First-principles data

## C18H17BrOTi [P-1, no. 2]
r2SCAN+rVV10 results
hole effective mass at 12° from [1−11]: 19 mₑ
hole effective mass at 18° from [110]: 30 mₑ

## Cl9 Cs3 In2 [R-3c, no. 167]
r2SCAN+rVV10 results
valence-band hole effective mass within the ab plane: 3.6 mₑ
c-axis hole mass mh,c: 3.4 mₑ

## Br3 In1 Li2 [P-4m2, no. 115]
r2SCAN+rVV10 results
valence-band hole effective mass within the ab plane: 1.4 mₑ
c-axis hole mass mh,c: 6.4 mₑ

## Ca1 Cr2 O4 [Cmcm, no. 63]
r2SCAN+U results
a-axis hole effective mass: 4.8 mₑ
c-axis hole mass mh,c: 7.2 mₑ
hole effective mass along the b axis: 8.1 mₑ

## As2 Ba2 O1 Sr2 [I4/mmm, no. 139]
r2SCAN+rVV10 results
valence-band hole effective mass within the ab plane: 0.27 mₑ
c-axis hole mass mh,c: 1.9 mₑ

## La1 Ni1 O6 Sr1 Ta1 [Cm, no. 8]
r2SCAN+U results
c-axis hole mass mh,c: 2.2 mₑ

## Cs2TaSBr5 [I4mm]
r2SCAN+rVV10 results
valence-band hole effective mass within the ab plane: 3.1 mₑ
c-axis hole mass mh,c: 1.1 mₑ

## Na2LaIrH8 [P-3m1]
r²SCAN results
valence-band hole effective mass within the ab plane: 0.36 mₑ

## Cl6 In1 Sn1 Tb1 [P312, no. 149]
r2SCAN+rVV10 results
valence-band hole effective mass within the ab plane: 1.2 mₑ
c-axis hole mass mh,c: 3.3 mₑ

## C4H8AgNO2S [P212121, no. 19]
r2SCAN+rVV10 results
hole effective mass along the b axis: 2.6 mₑ
a-axis hole effective mass: 3.6 mₑ
c-axis hole mass mh,c: 9.1 mₑ

## LiAsTeO6 [P-31c]
r²SCAN results
valence-band hole effective mass within the ab plane: 10 mₑ
c-axis hole mass mh,c: 2.3 mₑ

## Ba2 Np1 O6 U1 [P-1, no. 2]
r2SCAN+U results
hole effective mass at 12° from [1−10]: 1.8 mₑ
hole effective mass at 5° from [110]: 2.2 mₑ
mh at 12° to the (001) plane normal: 7.9 mₑ

## MgAl6O10 [Cm]
r²SCAN results
a-axis hole effective mass: 1.6 mₑ
hole effective mass along the b axis: 8.7 mₑ

## Cl6 In2 Mn1 V1 [P-1, no. 2]
r2SCAN+U results
hole effective mass at 8° from the b axis: 3.8 mₑ
hole effective mass at 8 degrees from the crystallographic a direction: 3.8 mₑ
hole effective mass mh* normal to the (001) plane: 6.2 mₑ

## Au1 Cs2 H1 [Cmcm, no. 63]
r2SCAN+rVV10 results
c-axis hole mass mh,c: 0.27 mₑ
a-axis hole effective mass: 0.30 mₑ
hole effective mass along the b axis: 30 mₑ

## Cs4 Ga2 S5 [P-1, no. 2]
r2SCAN+rVV10 results
hole effective mass at 10° from [1−10]: 6.5 mₑ
m* of holes at 7° from the c-axis: 15 mₑ
hole effective mass at 23° from [110]: 33 mₑ